Simulation summary

| Compound | Symmetry | Functional | Mean atomic volume [Å3/atom] |
|---|---|---|---|
| Cu₂Ni₅Ti | I4/mmm | r2SCAN+rVV10 | 11 |
| CdHgSe₄Zn₂ | I4̄2m | SevenNet-0+D3(BJ) (machine-learned potential) | 26 |
| CoFe₂Ni₅ | Cmmm | MEAM (force field) | 11 |
| Ti4Mn2Rh4Au2AlGa3 | Fmm2 | r2SCAN+rVV10 | 14 |
| AlIrMo | Imma | r²SCAN | 15 |
| Ag₆Ga₅Zn | C2/m | PBEsol | 16 |
| AuCuPt₂ | P6₃/mmc | PBEsol | 15 |
| Nb₄RuV | Cmmm | r²SCAN | 16 |